Computed values

Within HSE06 on r2SCAN geometries, a Ga atom (bonded to 4 O; 3.80 Å from the defect) at an O vacancy with one H 3.9 Å away (charge -1; as H on metal; the missing O was bonded to 1 In, 2 Ga and 1 Zn; the metals nearest to the vacant site are Zn at 1.5 Å, Ga at 1.8 Å, Ga at 2.1 Å, Zn at 2.6 Å and In at 3.6 Å) in amorphous In-Ga-Zn-O (In:Ga:Zn = 2:3:1) (remark: such values missed their lab check; a learned potential made the glass; metals trap two of the electrons, and in HSE06 such forms are almost never as stable as charge +1) is found to have a ⁷¹Ga quadrupole coupling constant (C_Q) of 17.7 MHz.

Within r²SCAN, a Ga atom (bonded to 5 O; 3.60 Å from the defect) at an O vacancy (charge +2; the missing O was bonded to 3 Ga; nearest metals Ga at 2.2 Å, Ga at 2.3 Å, Ga at 2.4 Å, Ga at 2.9 Å and Ga at 3.3 Å) in amorphous Ga-Zn oxide (Ga:Zn = 5:1) (remark: such values missed their lab check; a learned potential made the glass) is found to have a ⁷¹Ga quadrupole coupling constant (C_Q) of 10.6 MHz and an electric-field-gradient (EFG) asymmetry η of 0.43.

Within HSE06 on r2SCAN geometries, a Ga atom (bonded to 4 O; 2.09 Å from the defect) at an O vacancy (charge +2; the missing O was bonded to 3 Ga; nearest metals Ga at 2.1 Å, Ga at 2.4 Å, Ga at 2.5 Å, In at 3.2 Å and Ga at 3.3 Å) in amorphous In-Ga-O with In:Ga = 1:2 (remark: such values missed their lab check; a learned potential made the glass) is found to have a ⁷¹Ga quadrupole coupling constant (C_Q) of 34.7 MHz.

A Ga atom (neighbours O at 1.86, 1.87 and 1.90 Å; H at 1.55 Å; nearest metal Zn at 2.96 Å; 1.55 Å from the defect) at an O vacancy holding one H (charge +1; as H on metal; the missing O was bonded to 1 In and 3 Ga; nearest metals Ga at 1.9 Å, Ga at 2.1 Å, Ga at 2.5 Å, In at 2.5 Å and Ga at 3.2 Å) in amorphous In-Ga-Zn-O (In:Ga:Zn = 1:4:1) was studied in HSE06 on r2SCAN geometries (remark: such values missed their lab check; a learned potential made the glass; the sign means little, as η is near 1), where its ⁷¹Ga quadrupole coupling constant (C_Q) equals 26.9 MHz and its electric-field-gradient (EFG) asymmetry η equals 0.90.

Within LAK on r2SCAN geometries, a Ga atom (bonded to 5 O; 2.55 Å from the defect) at an O vacancy holding one H (charge +1; as H on metal; the missing O was bonded to 1 In, 1 Ga and 2 Zn; nearest metals In at 2.0 Å, Zn at 2.1 Å, Zn at 2.3 Å, Ga at 2.5 Å and In at 3.6 Å) in amorphous In-Ga-Zn oxide (In:Ga:Zn = 3:2:1) (remark: such values missed their lab check; a learned potential made the glass; includes a lasting rearrangement of the glass) is found to have a ⁷¹Ga quadrupole coupling constant (C_Q) of -14.8 MHz.

Within HSE06 on r2SCAN geometries, a Ga atom (bonded to 4 O; 2.99 Å from the defect) at an O vacancy holding one H (charge +1; as H on metal; the missing O was bonded to 1 In and 2 Ga; nearest metals Ga at 2.0 Å, In at 2.1 Å, Ga at 3.0 Å, Ga at 3.1 Å and Ga at 3.6 Å) in amorphous In-Ga-O with In:Ga = 1:5 (remark: such values missed their lab check; a learned potential made the glass) is found to have a ⁷¹Ga quadrupole coupling constant (C_Q) of 24.0 MHz.

A Ga atom (bonded to 4 O; 3.89 Å from the defect) at an O vacancy with one H 2.6 Å away (charge -1; as H on metal; the missing O was bonded to 4 Ga; the metals nearest to the vacant site are Ga at 1.5 Å, Ga at 1.8 Å, Ga at 2.3 Å, Ga at 2.3 Å and Ga at 3.3 Å) in am-Ga₂O₃ was studied in r²SCAN (remark: such values missed their lab check; a learned potential made the glass; metals trap two of the electrons), where its ⁷¹Ga quadrupole coupling constant (C_Q) equals 13.7 MHz and its electric-field-gradient (EFG) asymmetry η equals 0.58.

A Ga atom (bonded to 4 O; 3.84 Å from the defect) at an O vacancy holding one H (charge +1; as H on metal; the missing O was bonded to 2 In and 1 Ga; nearest metals Ga at 1.7 Å, In at 2.2 Å, In at 2.3 Å, In at 3.6 Å and In at 3.7 Å) in amorphous In-Ga oxide (In:Ga = 1:1) was studied in r²SCAN (remark: such values missed their lab check; a learned potential made the glass; the sign means little, as η is near 1), where its ⁷¹Ga quadrupole coupling constant (C_Q) equals -17.2 MHz and its electric-field-gradient (EFG) asymmetry η equals 0.96.

A Ga atom (bonded to 4 O; 3.91 Å from the defect) at interstitial H (charge -1; as H on metal; nearest metals Zn at 1.8 Å, In at 2.0 Å, Zn at 2.0 Å, Ga at 3.1 Å and Zn at 3.6 Å) in amorphous In-Ga-Zn-O (In:Ga:Zn = 1:3:2) was studied in HSE06 on r2SCAN geometries (remark: such values missed their lab check; a learned potential made the glass; usually not the lowest form at this charge; includes a lasting rearrangement of the glass), where its ⁷¹Ga quadrupole coupling constant (C_Q) equals 17.5 MHz.

A Ga atom (bonded to 4 O; 2.54 Å from the defect) at interstitial H (charge -1; as H on metal; nearest metals Zn at 1.6 Å, Zn at 1.9 Å, Ga at 2.5 Å, Zn at 2.6 Å and Ga at 3.0 Å) in amorphous In-Ga-Zn-O (In:Ga:Zn = 1:1:2) was studied in HSE06 on r2SCAN geometries (remark: such values missed their lab check; a learned potential made the glass; usually not the lowest form at this charge), where its ⁷¹Ga quadrupole coupling constant (C_Q) equals -23.3 MHz.

A Ga atom (neighbours O at 1.89, 1.91, 1.92, 1.99 and 2.10 Å; nearest metal Zn at 2.73 Å; 3.94 Å from the defect) at an O vacancy (charge +2; the missing O was bonded to 2 Ga and 1 Zn; nearest metals Ga at 1.9 Å, Ga at 2.0 Å, Zn at 2.0 Å, Zn at 3.2 Å and Ga at 3.3 Å) in amorphous Ga-Zn-O with Ga:Zn = 2:1 was studied in HSE06 on r2SCAN geometries (remark: such values missed their lab check; a learned potential made the glass; includes a lasting rearrangement of the glass), where its ⁷¹Ga quadrupole coupling constant (C_Q) equals 25.5 MHz and its electric-field-gradient (EFG) asymmetry η equals 0.52.

Within r²SCAN, a Ga atom (bonded to 4 O; 3.83 Å from the defect) at an O vacancy with one H 2.9 Å away (charge -1; as H on metal; the missing O was bonded to 3 In; the metals nearest to the vacant site are In at 1.9 Å, In at 1.9 Å, In at 2.0 Å, Zn at 2.9 Å and Ga at 3.5 Å) in amorphous InGaZnO₄ quenched at 3 K/ps (remark: such values missed their lab check; a learned potential made the glass; metals trap two of the electrons, and in HSE06 such forms are almost never as stable as charge +1; includes a lasting rearrangement of the glass) is found to have a ⁷¹Ga quadrupole coupling constant (C_Q) of -17.7 MHz and an electric-field-gradient (EFG) asymmetry η of 0.76.

A Ga atom (bonded to 5 O; 3.89 Å from the defect) at an O vacancy with one H 2.8 Å away (charge -1; as H on metal; the missing O was bonded to 2 In and 2 Ga; the metals nearest to the vacant site are In at 1.8 Å, Ga at 1.9 Å, In at 2.2 Å, Ga at 2.5 Å and Ga at 3.6 Å) in amorphous In-Ga-O with In:Ga = 2:1 was studied in HSE06 on r2SCAN geometries (remark: such values missed their lab check; a learned potential made the glass; metals trap two of the electrons, and in HSE06 such forms are almost never as stable as charge +1; includes a lasting rearrangement of the glass), where its ⁷¹Ga quadrupole coupling constant (C_Q) equals -17.6 MHz.

A Ga atom (bonded to 4 O; 3.64 Å from the defect) at an O vacancy (charge 0; the missing O was bonded to 1 In and 2 Ga; nearest metals Ga at 1.4 Å, Ga at 1.5 Å, In at 3.3 Å, In at 3.4 Å and Ga at 3.5 Å) in amorphous In-Ga-Zn-O (In:Ga:Zn = 1:2:1) was studied in r²SCAN (remark: such values missed their lab check; a learned potential made the glass; includes a lasting rearrangement of the glass), where its ⁷¹Ga quadrupole coupling constant (C_Q) equals -23.7 MHz and its electric-field-gradient (EFG) asymmetry η equals 0.52.

Within LAK on r2SCAN geometries, a Ga atom (bonded to 4 O; to 5 O without the defect; 3.58 Å from the defect) at an O vacancy holding one H (charge +1; as H on metal; the missing O was bonded to 1 Ga and 3 Zn; nearest metals Zn at 1.7 Å, Zn at 2.0 Å, Ga at 2.1 Å, Zn at 2.9 Å and Ga at 3.4 Å) in amorphous Ga-Zn-O with Ga:Zn = 1:1 (remark: such values missed their lab check; a learned potential made the glass) is found to have a ⁷¹Ga quadrupole coupling constant (C_Q) of -21.7 MHz.

A Ga atom (bonded to 4 O; 2.49 Å from the defect) at interstitial H (charge +1; as a hydroxyl; nearest metals Ga at 2.5 Å, Ga at 2.5 Å, Zn at 2.6 Å, In at 2.7 Å and In at 2.7 Å) in amorphous In-Ga-Zn oxide (In:Ga:Zn = 2:1:2) was studied in HSE06 on r2SCAN geometries (remark: such values missed their lab check; a learned potential made the glass; includes a lasting rearrangement of the glass; the sign means little, as η is near 1), where its ⁷¹Ga quadrupole coupling constant (C_Q) equals 10.3 MHz.